DFT results

Compound	Symmetry	System	Functional	Remark	Result
Y2Hg2In	P4/mbm	-	HSE06	doubtful: it includes the strain energy of another functional's geometry	ΔHf -0.58 eV/atom
Ba2SrScTi2O9	P-3m1	-	LDA	-	ΔHf -3.42 eV/atom
TaMo6	Fmmm	-	PET-MAD-S 1.6 (machine-learned potential)	-	atomic volume 16.1 Å³ per atom
monoclinic K₂HgCl₄	C2/m	-	SevenNet-0+D3(BJ) (machine-learned potential)	doubtful: it relaxed to a cell whose proportions differ from the given one's by over 8%	ΔHf -1.57 eV/atom
cubic HfZrPtCo	F-43m	-	HSE06	-	calculated band gap 0.00 eV
monoclinic ScWMo₄	C2/m	+2% uniaxial strain along [001]	PBEsol	-	atomic volume 16.1 Å³ per atom
Mg2MoInO6	R3	-1% biaxial strain in the (0001) plane	PBEsol	-	largest local spin magnetic moment μ_spin 0.469 μ_B; total energy per atom referenced to zero strain 2.386 meV per atom; direction-averaged in-plane stress σip (positive for tension) -3.118 GPa
YCu2Ni2In	P-4m2	-	PET-OMat-S (machine-learned potential)	-	atomic volume 15.1 Å³ per atom